compound & symmetry & method & result \\
\hline
LaZnSn & P-6m2 & DFT-r2SCAN & bare Drude plasma energy 2.43 eV; lowest of the three principal unscreened plasma energies 1.31 eV; lowest plasmon frequency 12.66 eV; fraction of incident sunlight absorbed by an opaque specimen 50 %; daylight transmission at 10 nm thickness 28 %; width of the energy range where the principal components of Re ε differ in sign 0.10 eV \\
Mg₁₄GaAl & Amm2 & DFT-r2SCAN & modulus of rigidity 19.4 GPa; elastic modulus 50.4 GPa; lateral contraction ratio ν 0.30; mass density 2.10 g cm⁻³; bulk modulus under hydrostatic loading 42.7 GPa; universal anisotropy index A^U 0.15 \\